tantalum(III) nitride (P-62m, #189), interstitial P atom, other low-energy position, P in place of a host N pushed off-site, P neighbors Ta ×5 and N ×3, P offset 0.19 Å from the nearest regular N lattice site / r2SCAN meta-GGA (remark: rough, from a coarse k-mesh) / relaxation volume: 17.7 Å³
c-boron nitride, defect pair of Y at the B position and a B vacancy, in the energetically most favorable arrangement on its migration route / HSE06 hybrid DFT (remark: not checked against measurements) / relaxation volume (charge -3, Fermi level at the valence band top): 20.2 Å³ / relaxation volume (charge -3, Fermi level at the conduction band bottom): 18.6 Å³
rock-salt ZrN (Fm-3m), Cu on Zr's site / RPBE (remark: not checked against measurements) / relaxation volume: -1.0 Å³ / slope of the formation energy with tensile biaxial strain in the (001) plane: 22 meV/% / slope of the formation energy with tensile strain under uniaxial stress along [100]: 9 meV/%
hafnon (hafnium(IV) silicate), defect pair of Al at the Si position and B at the Si position, lowest-energy configuration for each charge state / r2SCAN meta-GGA (remark: the pair may not be bound; not checked against measurements) / relaxation volume (charge -2, Fermi level at the valence band top): -0.6 Å³ / relaxation volume (charge -2, Fermi level at the conduction band bottom): -8.6 Å³ / slope of the formation energy with tensile biaxial strain in the (001) plane (charge -2, Fermi level at the valence band top): 42 meV/% / slope of the formation energy with tensile strain under uniaxial stress along [100] (charge -2, Fermi level at the valence band top, minimum over orientations): 19 meV/% / slope of the formation energy with tensile strain under uniaxial stress along [100] (charge -2, Fermi level at the valence band top, maximum over orientations): 21 meV/%